Simulation summary

Task: estimate the transition-state theory on optB88-vdW//r2SCAN+rVV10 (no better than guessing on published processes) result for the initial uptake of HfCl4 after the inhibitor hexafluoroacetylacetone (enol) (100 Pa; a layer with a one-molecule gap in each cell wherever it stays) on bare W(110) versus amorphous Si3N4 with 4.3 NH2 and 4.3 NH per nm² (precursor at 10 Pa) (remark: r2SCAN+rVV10 missed its lab check on sticking probabilities; first steps on ideal surfaces, not a film's selectivity; one patch of a glass that a learned potential made; the slab has a lower form; this approach missed its lab check on selectivity; uptake on Si3N4 may be too high; uptake on W(110) may be too high).
Answer: log10 of the uptake rate on W(110) over that on Si3N4 (150 °C) 0.0, log10 of the uptake rate on W(110) over that on Si3N4 (250 °C) 0.4 and log10 of the uptake rate on W(110) over that on Si3N4 (350 °C) 0.4